First-principles data

Within r2SCAN+rVV10, the band of the rock of CH3 bonded to Si (mixed with the wag of SiH2 bonded to C and Ge; the lower in wavenumber of 2 such; one mode per cell) at the reacting site after the step SiH3CH3(g) → SiH2CH3* + H* (at neighbouring atoms of two dimers in one row (bare Si and bare Ge)) on clean Si(001)-(2×1) surface (2.4 nm² cell) (remark: not checked against measurements; the product may have lower forms) is found to have an infrared intensity (per cell, field normal to the surface) of 97 km/mol.